First-principles data

[r2SCAN, of the electrons alone, at long wavelengths] Li₄Zr₃S₈ in R3̄m, #166: double refraction = 0.621, optical refractive index = 2.522
[r2SCAN, of the electrons alone, at long wavelengths] RbLuF4 in Pnma: double refraction = 0.003, optical refractive index = 1.478